Calculated properties

formula; symmetry; case; theory; remark; result
La2FeSn; R3m; -; r2SCAN; not the ground state; energy of formation -0.20 eV/atom
HgPb2I4; C2/m, No. 12; -; HSE06; -; energy of formation -0.68 eV/atom
Ag2SrSnCl6; R3, No. 146; -; PBEsol; without LO-TO splitting; top optical phonon 219 cm-1
Mg4Cd2TeSe5; P1, No. 1; -; HSE06; doubtful: it includes the strain energy of another functional's geometry; energy of mixing from Mg2CdTe3 and Mg2CdSe3 in the Cmc21 structure 8.866 meV/atom
ZrRu4Zn2Ge; P4/mmm, No. 123; -; PET-OMat-S (machine-learned potential); without LO-TO splitting; top optical phonon 251 cm-1
PbCaS2; R-3m, No. 166; -; MACE-MPA-0 (machine-learned potential); without LO-TO splitting; top optical phonon 240 cm-1
FrAlS2; C2/c, No. 15; -; PET-MAD-S 1.6+D3(BJ) (machine-learned potential); without LO-TO splitting; top optical phonon 510 cm-1
Hf2TiCoV4Ge4; Amm2, No. 38; at 5 GPa; r2SCAN; without LO-TO splitting; top optical phonon 347 cm-1
ScAgSn; P-6m2, No. 187; on the lattice of ScAgGa; vdW-DF3-opt1; -; "density of states within about 0.2 eV of the Fermi level 0.543 states/eV per atom; mean Fermi velocity 4.778 10⁵ m/s"
Sc3Zr; P4/mmm, No. 123; -; r2SCAN-L; -; volume 24.1 Å³/atom
AlPd3; Pm-3m, No. 221; -; EAM (force field); -; volume 15.2 Å³/atom
MnSb2; I4/mcm, No. 140; -; r2SCAN; -; volume 22.0 Å³/atom
SrGa4S7; C2/c; -; optPBE-vdW; -; computed band gap 1.78 eV
KBaBiI6; P312; -; r2SCAN+SOC; -; energy of formation -1.39 eV/atom
CdGePAs; I212121, No. 24; -; PET-OMAD-S (machine-learned potential); without LO-TO splitting; top optical phonon 350 cm-1
ordered CsSbSe0.5Te1.5; P1, No. 1; -; MACE-MPA-0 (machine-learned potential); -; "shear modulus (Hill average) 3.22 GPa; Young's modulus (Hill average) 8.39 GPa; Poisson's ratio (Hill average) 0.303; longitudinal speed of sound in a polycrystal 1.653 km/s; transverse speed of sound in a polycrystal 0.879 km/s; elastic Debye temperature 80.26 K"
NbCdBr4; C2/m, No. 12; on the lattice of NbCdI4; HSE06+D3(BJ); -; density of states within about 0.2 eV of the Fermi level 0.434 states/eV per atom
La2RuLi3; R-3m, No. 166; -; SevenNet-0 (machine-learned potential); doubtful: the cell is unstable against strain in DFT; bulk modulus 56 GPa
Ga5AlSb6; Pmm2, No. 25; -; r2SCAN; doubtful; "mean electronic relative permittivity 14.38; long-wavelength refractive index (mean over directions) 3.792"
NbFe2In; Fm-3m, No. 225; +2% biaxial strain in the (110) plane, other dimensions held; HSE06; -; computed band gap 1.27 eV
CuHg2GaTe4; I-42m, No. 121; -; PET-OMat-S (machine-learned potential); without LO-TO splitting; top optical phonon 177 cm-1
Zr4CoPd; P4/mmm, No. 123; -; rev-vdW-DF2; -; net moment 0.09 μB/atom
ZrNbCO; P4/mmm, No. 123; -; PBEsol; -; energy of formation -1.51 eV/atom
HgBeC4N4S4; I-4, No. 82; -; HSE06; doubtful: it includes the strain energy of another functional's geometry; energy of formation -0.02 eV/atom
Ca2CdTeO6; R3, No. 146; -; PBEsol; -; mean electron mass 0.44 m_e
Sc2AsTe; P63/mmc, No. 194; -; AM05; -; density of states within about 0.2 eV of the Fermi level 0.535 states/eV per atom
YPd6Al; P4/mmm; -; HSE06; -; density of states within about 0.2 eV of the Fermi level 0.413 states/eV per atom
CuAuCdGeTe4; I-4, No. 82; -; SCAN+rVV10; -; energy of formation -0.15 eV/atom
Zr2NbVW2; C2/m; -; r2SCAN; -; "density of states within about 0.4 eV of the Fermi level 1.131 states/eV per atom; highest zone-centre vibration of the computed cell 303.9 cm⁻¹; energy of mixing from ZrNbW and ZrVW in the Imma structure 6.349 meV/atom"
ordered ZrTa1.5Nb1.5O6; P1, No. 1; -; PBEsol; doubtful; "mean electronic relative permittivity 7.303; long-wavelength refractive index (mean over directions) 2.702"
Pd8TeS; P-4; -; HSE12; -; computed band gap 0.00 eV
BaRh2Sn; R-3m, No. 166; -0.75% uniaxial strain along [0001]; PBEsol; without LO-TO splitting; top optical phonon 216 cm-1